r2SCAN predicts that ScCoAl in No. 63 has an elastic shear modulus of 59 GPa and a Young's modulus (Y) of 151 GPa. r2SCAN predicts that the Ti2Cr3Si (21-30) surface in No. 194 (without spin polarization) has a surface formation energy of 2.82 J/m². r2SCANh predicts that ZnAlSbTe in No. 160 has a calculated energy band gap of 2.15 eV. optB86b-vdW gives SnTe5 in No. 10 an E_f of -0.06 eV atom⁻¹.